compound, space group, case, method, remark, result
gas-phase reaction PMe2(OiPr) → PMe2 + OiPr, -, -, a collision-limit estimate on PBE0-D3(BJ), not checked against measurements, log₁₀ of the upper-bound high-pressure-limit rate coefficient in s⁻¹ at 200 °C -17.8; log₁₀ of the upper-bound high-pressure-limit rate coefficient in s⁻¹ at 300 °C -11.3; log₁₀ of the upper-bound high-pressure-limit rate coefficient in s⁻¹ at 400 °C -6.7
α-cristobalite SiO2(101) with 4.9 Si-CH3 per nm², -, "band of the antisymmetric C-H stretch of CH3 bonded to Si (16 modes per cell), supercell cross-section 1.6 nm²", r2SCAN+rVV10, -, average length of the stretching bonds 1.093 angstrom; Cartesian force constant of the bonded pair projected onto the bond axis 30.4 eV/Å²
amorphous In-Zn mixed oxide with a molar In-to-Zn ratio of 1:3, -, "O atom (bonded to 1 In and 3 Zn; 2.98 Å from the defect) at interstitial H (charge -1; as a hydroxyl; nearest metals In at 2.4 Å, Zn at 2.5 Å, Zn at 2.6 Å, Zn at 2.8 Å and Zn at 2.9 Å)", r2SCAN, "not checked against measurements; a learned potential made the glass; it may ionize in a larger cell; metals trap two of the electrons, and in HSE06 such forms are almost never as stable as charge +1; includes a lasting rearrangement of the glass; without the cell's charged background, about 0.2 eV higher per unit of positive charge; with the core hole its sign may differ", initial-state contribution to the O 1s binding energy shift from the average over O atoms in the defect-free film -0.02 eV; initial-state ΔBE(O 1s) vs. the same atom without the defect -0.13 eV
bond-breaking step N2H4* → NH2NH* + hydrogen adatom on ruthenium (0001) with a preadsorbed NH density of 5.9 nm⁻², -, cell cross-section 1.02 nm^2, harmonic transition-state theory on r2SCAN+rVV10//rev-vdW-DF2, the same calculation in rev-vdW-DF2 missed its lab check on clean surfaces' barriers; any barrier to entering the layer is left out, "log10(s_r) at 300 °C, with s_r the reactive sticking coefficient without blocking by the layer 0.0"
bare TiSi2 (C54) (001), -, "reaction Ru(dmbd)(CO)3 → Ru(dmbd)(CO)2* + CO* (Ru(dmbd)(CO)3 = tricarbonyl(2,3-dimethylbutadiene)ruthenium), 1.57 nm² surface unit cell, gas-phase pressure of 10 Pa", transition-state theory on rev-vdW-DF2//r2SCAN+rVV10, "this method missed its lab check on sticking probabilities; other bonds change too; the product can fall back, so it assumes a further step that takes 1 s; the slab has a lower form", "log₁₀ of the net reaction rate per surface site (s⁻¹) at 150 °C, side reactions ignored -0.1; log₁₀ of the net reaction rate per surface site (s⁻¹) at 250 °C, side reactions ignored -0.3; log₁₀ of the net reaction rate per surface site (s⁻¹) at 350 °C, side reactions ignored -0.4; log₁₀ of the net reaction rate per surface site (s⁻¹) at 450 °C, side reactions ignored -0.4"
bare Cu(111), -, "C atom (bonded to H and 2 C; one of 4 alike) of intact adsorbed MgCp2, coverage 1.14 per nm²", PBEsol ΔSCF on r2SCAN+rVV10 geometries, "its lab check passed, but had no case like this; partly dissociated, with a bond stretched by over 18%; at best metastable, as a reacted form is lower", BE(C 1s) relative to the Fermi edge with single-line experimental calibration 283.84 eV
a-InGaZnO4 at a low density of 5.53 g/cm³, -, "interstitial H (charge 0; as H on metal; nearest metals Zn at 1.7 Å, Zn at 1.8 Å, Ga at 2.6 Å, Ga at 3.3 Å and Zn at 3.3 Å)", r2SCAN, not checked against measurements; a learned potential made the glass; this form is never the stable one in HSE06, "square root of the second central moment of the full EPR spectrum due to In, Ga and H hyperfine interactions 14.0 mT; standard deviation of the full EPR spectrum due to In, Ga and H hyperfine splittings excluding the largest-contributing nucleus 9.0 mT; normalized participation ratio of the spin density (~170-atom cell) 0.034"
an O vacancy in amorphous Ga-Zn oxide (Ga:Zn = 1:1), -, "162-atom sample no. 5, Fermi level at the conduction band minimum, against ½O2", HISS, a learned potential made the glass; not checked against measurements; the highest saddle's energy is only estimated; a lower path may be missing, "sum of the lowest formation energy and the long-range migration barrier, charge +2 6.15 eV"
Sc-substituted wurtzite AlN (41.7% of all cation sites) with substitution limited to every second c-plane cation layer, -, fully relaxed Al28Sc20N48 supercell, r2SCAN+rVV10, -, effective coordination number of scandium 3.9; mean bond length of scandium atoms 2.045 angstrom; effective coordination number of aluminum 3.9; mean bond length of aluminum atoms 1.930 angstrom; effective coordination number of nitrogen 3.8; mean bond length of nitrogen atoms 1.968 angstrom
a-SiC:H with 42 at.% H (modeled as Si40C44H60), -, "one N2 molecule, static structure, most stable location in one simulation box, center-to-nearest-atom distance in undisturbed glass: 2.9 Å, shortest contact: N···H 2.61 Å", r2SCAN+rVV10, the glass is a bond-switching model, "highest harmonic normal-mode frequency of the gas species with the glass network fixed 2480 1/cm; ω_harm of the guest (2nd highest mode, fixed host) 100 1/cm; rigid-host harmonic frequency ω of guest mode 3 (in descending order of frequency) 80 1/cm; 4th highest harmonic frequency of the guest (host atoms fixed) 60 1/cm; 5th highest harmonic frequency of the guest (host atoms fixed) 50 1/cm; 6th highest harmonic frequency of the guest (host atoms fixed) 50 1/cm"
diamond cubic Si, Fd-3m, "Ga on Si's site, in its lowest form at each charge", DD-r2SCAN, -, "principal value of the isotropic elastic dipole tensor, P, for q = -1 and E_F = E_VBM (positive = expansive) 1.7 eV"
baddeleyite (zirconia), -, "interstitial nitrogen (N_i), charge state +1, C1 symmetry", RPBE at r2SCAN's lattice, -, ⟨d(N–O)⟩ over 2 O neighbors of the defect N 1.490 angstrom